Calculated properties

compound  symmetry  method  result  lab value
spinel Ga2O4Zn  -  r2SCAN  phonon-induced slope of Eg(T) at room temperature without thermal expansion -0.45 meV/K; constant-volume zero-point band-gap renormalisation -388 meV; phonon-induced band gap shift at room temperature (fixed lattice, including zero-point motion) -452 meV  -
ordered Ga0.875Al0.125As  F-43m  r2SCAN  slope of Eg(T) at room temperature from lattice expansion alone -0.13 meV/K; band gap shift due to zero-point lattice expansion -31 meV; thermal expansion (TE) correction to the static-lattice bandgap at room temperature -52 meV  -
Al4SiC4  P63mc  r2SCAN  dE_g/dT at room temperature -0.33 meV/K; zero-point renormalization of the band gap -224 meV; Eg(300 K) − Eg(static lattice) -275 meV; band gap shift ΔEg at room temperature relative to 0 K -51 meV; average electronic dielectric constant 7.10  -
ScAlN2  Pmc21  r2SCAN  phonon-induced slope of Eg(T) at room temperature without thermal expansion -0.38 meV/K; constant-volume zero-point band-gap renormalisation -318 meV; phonon-induced band gap shift at room temperature (fixed lattice, including zero-point motion) -384 meV  -
Y3ScO6  R-3  r2SCAN  dE_g/dT at room temperature -0.89 meV/K; zero-point renormalization of the band gap -563 meV; Eg(300 K) − Eg(static lattice) -703 meV; band gap shift ΔEg at room temperature relative to 0 K -140 meV; average electronic dielectric constant 3.90  -
N8Si6Sr  Imm2  r2SCAN  phonon-induced slope of Eg(T) at room temperature without thermal expansion -0.66 meV/K; constant-volume zero-point band-gap renormalisation -483 meV; phonon-induced band gap shift at room temperature (fixed lattice, including zero-point motion) -600 meV  -
AsIrP  P2_1/c  r2SCAN  dE_g/dT at room temperature -0.42 meV/K; zero-point renormalization of the band gap -77 meV; Eg(300 K) − Eg(static lattice) -159 meV; band gap shift ΔEg at room temperature relative to 0 K -82 meV; average electronic dielectric constant 16.40  -
monoclinic AlNbO4  C2/m  r2SCAN  dE_g/dT at room temperature -0.53 meV/K; zero-point renormalization of the band gap -664 meV; Eg(300 K) − Eg(static lattice) -741 meV; band gap shift ΔEg at room temperature relative to 0 K -77 meV; average electronic dielectric constant 3.90  -
GaO6Y3  Cmc2_1  r2SCAN  phonon-induced slope of Eg(T) at room temperature without thermal expansion -0.80 meV/K; constant-volume zero-point band-gap renormalisation -516 meV; phonon-induced band gap shift at room temperature (fixed lattice, including zero-point motion) -644 meV  -
zircon-type O4SiZr  -  r2SCAN  dE_g/dT at room temperature -0.60 meV/K; zero-point renormalization of the band gap -666 meV; Eg(300 K) − Eg(static lattice) -747 meV; band gap shift ΔEg at room temperature relative to 0 K -81 meV; average electronic dielectric constant 3.90  electronic permittivity = 3.84 (zircon, above 10^12 Hz)
Ga4As3P  P-43m  r2SCAN  phonon-induced slope of Eg(T) at room temperature without thermal expansion -0.27 meV/K; constant-volume zero-point band-gap renormalisation -41 meV; phonon-induced band gap shift at room temperature (fixed lattice, including zero-point motion) -99 meV  -
chalcopyrite BCuSe2  -  r2SCAN  phonon-induced slope of Eg(T) at room temperature without thermal expansion -0.16 meV/K; constant-volume zero-point band-gap renormalisation -74 meV; phonon-induced band gap shift at room temperature (fixed lattice, including zero-point motion) -98 meV  -
Cd2TeSe  I-42d  r2SCAN  dE_g/dT at room temperature -0.32 meV/K; zero-point renormalization of the band gap -50 meV; Eg(300 K) − Eg(static lattice) -122 meV; band gap shift ΔEg at room temperature relative to 0 K -72 meV; average electronic dielectric constant 7.10  -
Ca2N2Zn  I4/mmm  r2SCAN  slope of Eg(T) at room temperature from lattice expansion alone 0.08 meV/K; band gap shift due to zero-point lattice expansion 17 meV; thermal expansion (TE) correction to the static-lattice bandgap at room temperature 30 meV  -
gamma-MnP4  -  r2SCAN  phonon-induced slope of Eg(T) at room temperature without thermal expansion -0.31 meV/K; constant-volume zero-point band-gap renormalisation -99 meV; phonon-induced band gap shift at room temperature (fixed lattice, including zero-point motion) -148 meV  -
CuInGa4Se8  P-42m  r2SCAN  phonon-induced slope of Eg(T) at room temperature without thermal expansion -0.44 meV/K; constant-volume zero-point band-gap renormalisation -68 meV; phonon-induced band gap shift at room temperature (fixed lattice, including zero-point motion) -168 meV  -
Ag2CdGeS4  Pna21  r2SCAN  dE_g/dT at room temperature -0.28 meV/K; zero-point renormalization of the band gap -99 meV; Eg(300 K) − Eg(static lattice) -141 meV; band gap shift ΔEg at room temperature relative to 0 K -42 meV; average electronic dielectric constant 6.30  -
ordered CdTe0.25Se0.75  Pmm2  r2SCAN  dE_g/dT at room temperature -0.37 meV/K; zero-point renormalization of the band gap -56 meV; Eg(300 K) − Eg(static lattice) -143 meV; band gap shift ΔEg at room temperature relative to 0 K -87 meV; average electronic dielectric constant 6.90  -
wurtz-kesterite Ag2S4SiZn  -  r2SCAN  phonon-induced slope of Eg(T) at room temperature without thermal expansion -0.35 meV/K; constant-volume zero-point band-gap renormalisation -102 meV; phonon-induced band gap shift at room temperature (fixed lattice, including zero-point motion) -168 meV  -
BGa7N8  Cm  r2SCAN  dE_g/dT at room temperature -0.38 meV/K; zero-point renormalization of the band gap -273 meV; Eg(300 K) − Eg(static lattice) -329 meV; band gap shift ΔEg at room temperature relative to 0 K -56 meV; average electronic dielectric constant 5.40  -
IrSiS  P21/c  r2SCAN  slope of Eg(T) at room temperature from lattice expansion alone 0.01 meV/K; band gap shift due to zero-point lattice expansion 0.00 meV; thermal expansion (TE) correction to the static-lattice bandgap at room temperature 2 meV  -
CMgN2  R-3m  r2SCAN  phonon-induced slope of Eg(T) at room temperature without thermal expansion -0.70 meV/K; constant-volume zero-point band-gap renormalisation -562 meV; phonon-induced band gap shift at room temperature (fixed lattice, including zero-point motion) -666 meV  -
O9Pb3Ti2Zr  Cm  r2SCAN  phonon-induced slope of Eg(T) at room temperature without thermal expansion -0.45 meV/K; constant-volume zero-point band-gap renormalisation -307 meV; phonon-induced band gap shift at room temperature (fixed lattice, including zero-point motion) -388 meV  -
ordered Mg0.75Zn0.25Se  P-43m  r2SCAN  slope of Eg(T) at room temperature from lattice expansion alone -0.07 meV/K; band gap shift due to zero-point lattice expansion -21 meV; thermal expansion (TE) correction to the static-lattice bandgap at room temperature -29 meV  -
ordered GaSb0.75As0.25  I-42m  r2SCAN  phonon-induced slope of Eg(T) at room temperature without thermal expansion -0.19 meV/K; constant-volume zero-point band-gap renormalisation -21 meV; phonon-induced band gap shift at room temperature (fixed lattice, including zero-point motion) -66 meV  -
CdIn2Se4  I-42m  r2SCAN  slope of Eg(T) at room temperature from lattice expansion alone -0.01 meV/K; band gap shift due to zero-point lattice expansion -1 meV; thermal expansion (TE) correction to the static-lattice bandgap at room temperature -3 meV  -
Al6Ge5  R-3c  r2SCAN  dE_g/dT at room temperature -0.49 meV/K; zero-point renormalization of the band gap -66 meV; Eg(300 K) − Eg(static lattice) -173 meV; band gap shift ΔEg at room temperature relative to 0 K -107 meV; average electronic dielectric constant 27.40  -
chalcopyrite CdSb2Si  -  r2SCAN  dE_g/dT at room temperature -0.40 meV/K; zero-point renormalization of the band gap -52 meV; Eg(300 K) − Eg(static lattice) -139 meV; band gap shift ΔEg at room temperature relative to 0 K -87 meV; average electronic dielectric constant 14.60  -
AgInSnS4  Imma  r2SCAN  dE_g/dT at room temperature -0.53 meV/K; zero-point renormalization of the band gap -114 meV; Eg(300 K) − Eg(static lattice) -220 meV; band gap shift ΔEg at room temperature relative to 0 K -106 meV; average electronic dielectric constant 7.50  -
orthorhombic MgSiN2  Pna21  r2SCAN  dE_g/dT at room temperature -0.59 meV/K; zero-point renormalization of the band gap -508 meV; Eg(300 K) − Eg(static lattice) -589 meV; band gap shift ΔEg at room temperature relative to 0 K -81 meV; average electronic dielectric constant 4.10  -
Ag2S4SnZn  I-4  r2SCAN  phonon-induced slope of Eg(T) at room temperature without thermal expansion -0.11 meV/K; constant-volume zero-point band-gap renormalisation -67 meV; phonon-induced band gap shift at room temperature (fixed lattice, including zero-point motion) -73 meV  -
orthorhombic CaGe2O5  -  r2SCAN  phonon-induced slope of Eg(T) at room temperature without thermal expansion -0.61 meV/K; constant-volume zero-point band-gap renormalisation -581 meV; phonon-induced band gap shift at room temperature (fixed lattice, including zero-point motion) -676 meV  -